DFT results

Fe₆PtNi in P4/mmm, +2% biaxial strain in the (001) plane / PET-OMat-S (machine-learned potential) (remark: doubtful: it relaxed to a cell whose proportions differ from the given one's by over 8%) / strain energy per atom 1.021 meV/atom / half-trace of the in-plane stress tensor (compression negative) 0.506 GPa